Computed values

Task: estimate the HSE06 result for carbon replacing copper in cuprous oxide (Cu$_2$O) (Pn$\bar{3}$m) (remark: a further charge may be stable).
Answer: lowest stable charge state -1 e